Simulation summary

rhombohedral PbMn3Br8 (R-3m)
functional: r2SCAN+U+rVV10
electrons per atom (filled shells, Pb 6s): 2.0
band centre from the valence band top (filled shells, Pb 6s): -6.38 eV
electrons per atom (filled shells, Pb 6p): 1.5
electrons per atom (filled shells, Mn 3d): 5.2
band centre from the valence band top (filled shells, Mn 3d): -3.54 eV
electrons per atom (filled shells, Br 4p): 5.5

triclinic C14H13BClF2N3O (P-1)
functional: r2SCAN+rVV10
electrons per atom (filled shells, O 2p): 4.5
band centre from the valence band top (filled shells, O 2p): -5.56 eV
electrons per atom (filled shells, N 2p): 3.2
band centre from the valence band top (filled shells, N 2p): -5.48 eV
electrons per atom (filled shells, Cl 3p): 5.0
band centre from the valence band top (filled shells, Cl 3p): -4.40 eV

trigonal RbGaUCl6 (P-31c)
functional: r2SCAN+U
electrons per atom (filled shells, U 5f): 2.7
band centre from the valence band top (filled shells, U 5f): -0.94 eV
electrons per atom (filled shells, Cl 3p): 5.4
band centre from the valence band top (filled shells, Cl 3p): -2.62 eV

tetragonal La3Cu4As4O2 (I4/mmm)
functional: r2SCAN
electrons per atom (filled shells, As 4s): 1.6
band centre from the Fermi level (filled shells, As 4s): -11.17 eV
electrons per atom (filled shells, As 4p): 3.9
band centre from the Fermi level (filled shells, As 4p): -3.33 eV
electrons per atom (filled shells, O 2p): 4.7
band centre from the Fermi level (filled shells, O 2p): -3.57 eV

tetragonal Ag2BeGeO4 (I-4)
functional: r2SCAN
electrons per atom (filled shells, O 2p): 5.0
band centre from the valence band top (filled shells, O 2p): -3.44 eV

SrSiTeO6 (P-31c)
functional: r2SCAN
electrons per atom (filled shells, O 2p): 5.1
band centre from the valence band top (filled shells, O 2p): -2.04 eV

FrAgCl2 (Cmcm)
functional: r2SCAN+rVV10
electrons per atom (filled shells, Ag 4d): 9.9
band centre from the valence band top (filled shells, Ag 4d): -1.96 eV
electrons per atom (filled shells, Cl 3p): 5.7
band centre from the valence band top (filled shells, Cl 3p): -2.44 eV

BaAu6Sn2 (P4/mmm)
functional: r2SCAN
electrons per atom (filled shells, Sn 5p): 3.2
band centre from the Fermi level (filled shells, Sn 5p): -3.32 eV